| Compound | System | Method | Remark | Infrared band strength per cell for out-of-plane polarisation [km/mol] |
|---|---|---|---|---|
| OH-terminated α-cristobalite SiO<sub>2</sub>(101) with 4.9 single Si-OH groups per nm² | band of the Si-O stretch of OH bonded to Si (mixed with the bend of OH bonded to Si; motion of the slab's own bonds; 10 modes per cell) at the reacting site before the step O-H* + HfCp2Cl2 → O-Hf(C5H5)2Cl* + HCl, 1.6 nm² per periodic cell | GGA-PBEsol | not checked against measurements | 670 |